Calculated properties

Formula, System, Theory, Remark, Shortest bond from adsorbate C to surface Mo [Å], Longest C-H bond length within the adsorbate [Å]
CH₃ on F-precovered Mo(110) (7.1 F/nm²), slab cell with a surface area of 1.12 nm², rev-vdW-DF2, "the layer rearranges into a higher form than its reference, and a lower one may exist", 2.30, 1.13